Within PBEsol, CoNiSi₂ in Pmm2 (1 + 1 superlattice) is found to have a mean separation ⟨d⟩ between cobalt and its 10 closest neighbors of 2.468 angstrom. Within r2SCAN, CoRhIn₄ in Pmmm (1 + 1 superlattice) is found to have a mean separation ⟨d⟩ between cobalt and its 10 closest neighbors of 2.734 angstrom.